ZnCaSr2 (space group No. 99); HSE06; density of states within about 0.2 eV of the Fermi energy: 0.988 states/eV per atom; Fermi-surface average of v_F: 2.700 10⁵ m/s
RuW5 (space group No. 65); TPSS; density of states within about 0.2 eV of the Fermi energy: 0.866 states/eV per atom
NbZrP (space group No. 139); HSE06 (remark: doubtful: the k-mesh, or the interpolation on it, may be too coarse); density of states within about 0.2 eV of the Fermi energy: 0.472 states/eV per atom
V2WZr (space group No. 225); HSE06; density of states within about 0.2 eV of the Fermi energy: 1.282 states/eV per atom; Fermi-surface average of v_F: 4.408 10⁵ m/s
Ca2Ni3As (space group R-3m), on the lattice of Ca2Rh3As; PBEsol; density of states within about 0.2 eV of the Fermi energy: 0.630 states/eV per atom
VW (space group Fd-3m), -0.75% biaxial strain in the (111) plane; r2SCAN; density of states within about 0.2 eV of the Fermi energy: 0.893 states/eV per atom; Fermi-surface average of v_F: 5.097 10⁵ m/s; energy relative to the unstrained structure: 1.277 meV per atom; average in-plane stress (σ_xx + σ_yy)/2 (tensile > 0): -1.905 GPa
Ta2Ru (space group I4/mmm); revTPSS; density of states within about 0.2 eV of the Fermi energy: 0.893 states/eV per atom; Fermi-surface average of v_F: 3.819 10⁵ m/s
PbSi3CGe3 (space group No. 160); r²SCAN-L; density of states within about 0.2 eV of the Fermi energy: 0.044 states/eV per atom